First-principles data

gaseous [(CuCl)2]⁻, doublet, rearranged, anion of: copper monochloride dimer
functional: ωB97X-D3(BJ)
least positive Hirshfeld charge on one Cu atom: -0.22 e
most positive Hirshfeld charge on one Cu atom: 0.14 e
least positive Hirshfeld charge on one Cl atom: -0.53 e
most positive Hirshfeld charge on one Cl atom: -0.39 e
lowest Hirshfeld spin population on one Cu atom: 0.07
highest Hirshfeld spin population on one Cu atom: 0.85